First-principles data

LDA run on Zr2Fe8SiGe3 (Amm2, orthorhombic), ferromagnetic (remark: doubtful: it includes the strain energy of another functional's geometry) finished: formation energy from the elements = -0.4 eV per atom